* RuW (Cmmm, orthorhombic): r2SCAN theoretical density 16.01 g/cm^3, average nearest-neighbor distance 2.618 angstrom, length of lattice vector a 6.063 angstrom, unit-cell parameter b 6.765 angstrom, c 2.882 angstrom, average nearest-neighbor distance at the 14-coordinate W site 2.883 angstrom
* TiW$_4$ (R$\bar{3}$m, rhombohedral): r2SCAN theoretical density 16.45 g/cm^3, average nearest-neighbor distance 2.717 angstrom, length of lattice vector a 4.461 angstrom, c 13.77 angstrom, average nearest-neighbor distance at the 8-coordinate W site 2.735 angstrom
* BaCaGe$_2$Zn$_2$ (P$\bar{3}$m1, trigonal): r2SCAN theoretical density 5.150 g/cm^3, average nearest-neighbor distance 2.786 angstrom, length of lattice vector a 4.349 angstrom, c 8.925 angstrom, average nearest-neighbor distance at the 3-coordinate Ge site 2.513 angstrom
* HgMg$_4$S$_2$Se$_3$ (R3m, rhombohedral): HSE06 theoretical density 3.905 g/cm^3, average nearest-neighbor distance 2.516 angstrom, length of lattice vector a 4.163 angstrom, c 50.90 angstrom, average nearest-neighbor distance at the 4-coordinate Mg site 2.529 angstrom